Computed values

## Ni5Al (Cmmm)
r2SCAN meta-GGA results
resistivity times mean free path along worst axis: 13.0 ×10⁻¹⁶ Ω m²
spin polarisation of current: 56 %

## Bi6SnIn2Ba3 (P-3m1)
r²SCAN+rVV10 results
colour CIELAB (L*): 82
colour CIELAB (a*): 1
colour CIELAB (b*): 2
colour CIELAB (C*): 3

## MnFe2Ge (F-43m)
r2SCAN meta-GGA results
plasma frequency: 5.73 eV
rms Fermi velocity: 5.30 ×10⁵ m/s
resistivity times mean free path: 9.85 ×10⁻¹⁶ Ω m²
spin polarisation of current: 79 %

## RhSrAsO6 (P312)
r2SCAN meta-GGA results
shear modulus: 49.5 GPa
Young's modulus: 130 GPa
Poisson ratio: 0.31
density: 5.07 g/cm³
hydrostatic bulk modulus: 103 GPa
universal anisotropy index: 1.3